GGA-PBEsol run on wurtzite AlN with Y on 4.17% of the cation sites, stress-free, one quasi-random Al46Y2N48 cell, uniform polarization reversal through the layered hexagonal structure (remark: not checked against measurements) finished: ferroelectric switching energy barrier = 189.0 meV per formula unit, total energy change on polarization reversal with the dopant configuration frozen = 0.0 meV per formula unit
GGA-PBEsol run on GaAs (F-43m), in compression along [100], other stresses relaxed finished: compressive Cauchy stress at a compressive strain of 0.8% = 0.62 GPa, compressive Cauchy stress at a compressive strain of 2% = 1.52 GPa, compressive Cauchy stress at a compressive strain of 4% = 2.91 GPa, compressive Cauchy stress at a compressive strain of 6% = 4.19 GPa, compressive Cauchy stress at a compressive strain of 8% = 5.27 GPa, compressive Cauchy stress at a compressive strain of 10% = 6.20 GPa
a collision-limit estimate on PBE0-D3(BJ) run on the gas-phase reaction TaCl(NMe2)4 → Ta(NMe2)4 + Cl (remark: not checked against measurements) finished: log10 of the upper limit to the high-pressure-limit rate constant (s⁻¹) at 200 °C = -28.9, log10 of the upper limit to the high-pressure-limit rate constant (s⁻¹) at 300 °C = -20.9, log10 of the upper limit to the high-pressure-limit rate constant (s⁻¹) at 400 °C = -15.4
r2SCAN on HSE06 geometries run on α-quartz SiO2 (P3_221), Sn at the Si position, charge -1, spin 1/2, about C1 symmetry, nucleus: O with 1 Si at 1.59 Å and 1 Sn at 2.03 Å, 2.03 Å from the atom with the most spin (remark: a lower, rearranged state exists) finished: CQ(¹⁷O) = 3.40 MHz, spin density integrated over the atom's Voronoi cell = 0.179 electrons
r2SCAN+rVV10 run on clean AlAs(110), band of the As-H stretch of AsH bonded to Al and C (one mode per cell) at the reacting site after the step AsH2C(CH3)3(g) → AsHC(CH3)3* + H* (at two bonded surface atoms (bare Al and bare As)), 1.4 nm² cell (remark: not checked against measurements; the product may have lower forms) finished: infrared intensity per cell for polarization perpendicular to the surface = 2.2 km/mol
r2SCAN on r2SCAN+rVV10 geometries run on organosilicate glass (SiCOH) with one methyl group to each Si (modelled as Si22C22O33H66), one triplet O2 molecule, at one cell's lowest site, centred 1.1 Å from the nearest atom of the undisturbed glass, closest contact O to H 2.60 Å (remark: not checked against measurements; the glass is a bond-switching model; the search can miss sites where the gas takes an electron or reacts) finished: incorporation energy E_inc (free-gas reference, negative means bound) = -0.04 eV
RPBE//r2SCAN+rVV10 run on fluorinated α-Al2O3(0001), with 15.3 F per nm², reaction AlBr2* + F* + SiBr4(g) → AlBr3* + SiFBr3(g) at a top Al atom (originally bonded to 3 O and 3 F), 1.37 nm² cell (remark: not checked against measurements; a state may be metastable) finished: reaction energy of the ligand uptake step = -0.76 eV
rev-vdW-DF2//r2SCAN+rVV10 run on CdF2(111) slab, reaction Cd* + 2 F* + Hhfac(g) → Cd vacancy + CdF(hfac)(g) + HF(g) at a top Cd atom (originally bonded to 7 F), 1.50 nm² cell (remark: r2SCAN+rVV10 missed its lab check on which materials etch) finished: overall ΔE per removed atom = 3.48 eV
ωB97M-V with measured sublimation enthalpies and rev-vdW-DF2's formation energy of the solid run on the reaction 7/6 [Al(N(CH3)2)3]2(g) + TiBr4(g) → TiAl(s) + 4/3 AlBr3(g) + 7/2 HN(CH3)2(g) + 7/2 CH3NCH2(g) (remark: this method missed its lab check) finished: ΔHr at 298 K = 7.24 eV
HSE run on 2H-MoSe2, Sn at the Mo position finished: ZPL energy for electron capture by the 0 charge state = 0.90 eV, structural relaxation energy after a defect of charge 0 captures an electron = 0.03 eV, Eem (radiative e⁻ capture, initial charge 0) = 0.87 eV, free-to-bound emission linewidth at 300 K (electron capture in charge state 0) = 0.09 eV
ωB97M-V/SMD//B3LYP-D4 run on the aqueous oxidation of the Si-H bond of SiH(GeH3)F-H (a cluster model of SiGe) by H2O2, 3 further explicit waters, etchant at 1 mol/L, multistep oxidation (remark: this method missed its lab check) finished: free energy of the pre-reaction complex with respect to the isolated reactants at 25 °C = 22.5 kJ mol⁻¹, Gibbs free energy of the intermediate (adduct) relative to the separated reactants at 25 °C = 40.0 kJ mol⁻¹, ΔG(TS2) vs. separated reactants (H–O forming, Si–H and O–O breaking, 25 °C) = 104.2 kJ mol⁻¹, free energy of the product complex with respect to the isolated reactants at 25 °C = -424.6 kJ mol⁻¹
BEEF-vdW on rescaled rev-vdW-DF2 geometries run on As-doped W(110) (one substitutional dopant, site 4.4 Å below the surface) (remark: the same calculation in rev-vdW-DF2 missed its lab check on pure metals) finished: substitution energy of As for W (As referenced to gas-phase AsH3 minus 3/2 H2, W to solid W) = 1.03 eV
ωB97M-V//PBE0-D3(BJ) run on the gas-phase reaction Hf(OMe)4 + H2O → Hf(OH)(OMe)3 + MeOH (remark: not checked against measurements; the saddle lies below the separated products; the reactants first form a complex; the barrier from the reactants' complex may be much higher) finished: enthalpy of activation at 298 K (one step, relative to separated reactants) = -9.0 kJ mol⁻¹, single-step activation free energy from separated reactants at 298 K and 1 bar = 33 kJ mol⁻¹, single-step activation free energy from separated reactants at 500 K and 1 bar = 60 kJ mol⁻¹, single-step activation free energy from separated reactants at 700 K and 1 bar = 86 kJ mol⁻¹
r²SCAN run on substitutional F on the O site in amorphous In-Ga-O (In:Ga = 2:1), at an O site originally bonded to Ga at 1.81 Å, In at 2.14 Å, In at 2.28 Å, Fermi level at the conduction band minimum, against ½F2 and ½O2 (remark: a learned potential made the glass; not checked against measurements; one site in one model; in a larger cell the conduction band may take its electrons) finished: defect formation energy E^f[X^q] for q = -1 = 1.95 eV
transition-state theory on optB88-vdW//r2SCAN+rVV10 run on amorphous Ta2O5 surface with an OH density of 4.7 nm⁻², reaction [C4H9O3P]H* + HfCl4 → [C4H9O3P]HfCl3* + HCl at a full inhibitor layer of butylphosphonic acid (bound by BuPO3H2 + OH* → PC4H10O3* + H2O; 4.7 per nm²), less one molecule per cell,, 1.27 nm² cell, gas at 10 Pa (remark: not checked against measurements; a chelated product may be lower; from a constrained structure, not a true saddle; one patch of a glass that a learned potential made; the products lie above the transition state; the reference layer relaxed to a lower form; the slab has a lower form; with estimated vibrations) finished: log10 of the net rate per site in s⁻¹ at 150 °C, for this reaction in the absence of competing ones = 2.1, log10 of the net rate per site in s⁻¹ at 250 °C, for this reaction in the absence of competing ones = 4.0, log10 of the net rate per site in s⁻¹ at 350 °C, for this reaction in the absence of competing ones = 4.1
r2SCAN+rVV10 run on baddeleyite-type (P21/c) Hf0.5Zr0.5O2 with 12.5% W substitution and 6.25% charge-compensating vacancies, both as a share of cation sites, stress-free, one quasi-random Zr14Hf12W4O64 cell (remark: not checked against measurements; the polar phase is strongly distorted) finished: E − E_Pca2_1 = -55.1 meV per formula unit
r2SCAN+rVV10 run on Y_W in free-standing monolayer 2H-WS2 (remark: such values missed their lab check) finished: (1+/0) CTL above the VBM = -0.13 eV, (1+/0) CTL below the CBM = 2.11 eV, CTL (+1/0) w.r.t. vacuum = -6.08 eV, (0/1−) CTL above the VBM = 0.78 eV, (0/1−) CTL below the CBM = 1.19 eV, CTL (0/-1) w.r.t. vacuum = -5.17 eV
DFT-LDA run on gallium- and antimony-doped TiO2 anatase (4 Ga and 4 Sb in place of titanium in 8 formula units), lowest arrangement found, stress-free, space group P2/c, the ideal anatase cell's axes a ≤ b, single domain at 0 K and fixed strain (remark: the same calculation in r2SCAN+rVV10 missed its lab check) finished: secant permittivity along b between ±1 MV/cm = 11.3, b-axis polarisation at 1 MV/cm relative to zero field = 0.92 μC cm⁻², Wst (1 MV/cm, E ∥ b) = 0.46 J/cm³
r2SCAN on r2SCAN+rVV10 geometries run on unsupported 8-cation-layer ZrO2 (-101) slab cleaved from the monoclinic P21/c phase, 2×1 cell, bare (remark: not checked against measurements) finished: surface formation energy (mean of both faces) = 1.5 J m⁻², energy above the bulk monoclinic (P21/c) polymorph = 404.3 meV per cation, absolute difference in E_vac between the top and bottom surfaces = 0.00 eV
LC-ωPBE-D3(BJ)/SMD//B3LYP-D4 with no outer waters and a literature proton hydration energy run on aqueous equilibrium [Ce(OH)(H2O)7]³⁺ ⇌ [CeO(H2O)6]²⁺ + H2O + H⁺ (remark: the same calculation in ωB97M-V/SMD missed its lab check; the method's mean absolute error on like measurements is 4.1 log units) finished: pK_a at 25 °C = -8.3
ωB97M-V//ωB97X-D3(BJ) run on gas-phase dissociative electron attachment e⁻ + AlCl(NMe2)2 → AlCl(NMe2)⁻ + NMe2 (remark: not checked against measurements) finished: thermochemical onset at 0 K = 2.12 eV
r2SCAN ΔSCF on r2SCAN+rVV10 geometries run on pristine RuAl(110), surface Ru atom (bonded to 6 Al and 4 Ru, and to S of the adsorbate; 0.1 Å above the adsorbate-free surface's top heavy atom; one of 2 alike) beside reacted COS (split into CO (on Ru) and S (on Al and Ru)), coverage 1.00 per nm² (remark: its lab check passed, but had no case like this; other products may be lower) finished: ΔBE(Ru 3d5/2) vs. the substrate peak = 0.32 eV, initial-state contribution to the substrate-referenced ruthenium 3d5/2 binding-energy shift = 0.40 eV, core-hole screening contribution to the Ru 3d5/2 BE shift relative to the substrate signal = -0.08 eV
HSE run on β-Si3N4, Fe at an interstitial site, net spin 2 μB at charge 0 and 3 μB at charge -1, in a metastable form at charge 0 (remark: a lower electronic state was found; such energies were too low in their lab check) finished: vertical emission energy for radiative electron capture at charge state 0 = 2.16 eV, vertical photoionization energy for electron emission from charge state -1 = 4.04 eV, Eem for hole capture at q = -1 (vertical, if radiative) = 1.72 eV, E_opt (vertical), hole photoionization to the valence band from charge 0 = 3.60 eV
r2SCAN+rVV10 run on one Sc atom on free-standing pristine monolayer 1H-WS2, at the transition state for passing through finished: energy penalty for distorting the sheet = 8.75 eV
rev-vdW-DF2 run on D023 HfAl3 (I4/mmm) finished: maximum phonon frequency without LO-TO splitting = 357 cm-1, zero-point vibrational energy (ZPVE) = 0.041 eV per atom, S_vib at 298 K per mole of formula units = 106.9 J/(mol K)
scalar-relativistic CCSD(T) run on an isolated pair of neutral Na and V atoms, lowest electronic state found, head-on collision, by centre-of-mass energy (remark: not checked against measurements; less sure, as one determinant describes the pair poorly) finished: classical turning point at 1 eV = 1.989 Å, classical turning point at 3 eV = 1.731 Å
B2GP-PLYP-D3(BJ)//ωB97X-D3(BJ) run on homolytic cleavage of the Zr–S bond in gaseous ZrS (remark: not checked against measurements; a ground state's spin is unsure; an atom's spin-orbit lowering may be too small) finished: bond dissociation energy (BDE) at 0 K = 5.65 eV
ωB97X-D3(BJ) run on oxidative addition reaction PtCl2(CO)2 + H2 → PtH2Cl2(CO)2 in the gas phase finished: Δ‡S at 298 K and 1 bar (singlet PES, referenced to separated reactants) = -106.7 J/(mol K), zero-point energy correction to the activation enthalpy from separated reactants (singlet pathway) = 6.8 kJ mol⁻¹
GGA-PBEsol run on single W adatom on the Mo_0.75Co_0.25 top layer of Mo(110) (remark: the added element's arrangement is assumed) finished: nearest-neighbor Mo distance at the saddle point of the minimum-barrier hop = 2.30 Å, height h at the TS of the most favorable hop, above the top atom of the clean surface = 1.79 Å, q_Bader at the saddle point of the easiest hop = -0.11 e, magnitude of the adatom's Hirshfeld magnetic moment (spin only) at the easiest hop's transition state = 0.03 μ_B
r²SCAN run on an O vacancy near the interface of Al2O3 on 4H-SiC(0001), 5.3 Å into the amorphous Al2O3 from interface 2, the C face, (000-1), of 4H-SiC against Al2O3, at a site bonded to 3 Al (remark: one site in one model; shallow levels aren't counted; a lower structure may be missing) finished: stable charge state at the VBM of 4H-SiC = 2 e, equilibrium charge state at EF = EC in 4H-SiC = 0.00 e
RPBE//rev-vdW-DF2 run on NO/CoSi(100) adsorption system (Co/Si-terminated, precovered with 15.4 Si atoms nm⁻²), 1.17 nm² cell (remark: the same calculation in rev-vdW-DF2 missed its lab check on clean surfaces; the surface itself rearranges) finished: chemisorption or physisorption energy (negative if bound) = -1.89 eV, change in adsorption energy relative to the clean surface (positive = weaker binding) = 0.20 eV
HSE run on Al2SiO5 on GaN(0001), Al atom (bonded to 4 O at 1.70 to 1.82 Å; 3.0 Å into the amorphous Al2SiO5 from the interface at the Ga face (0001) of GaN) in a stack (remark: one small model of the interface) finished: ground-state Al partial charge from intrinsic atomic orbitals = 1.34 e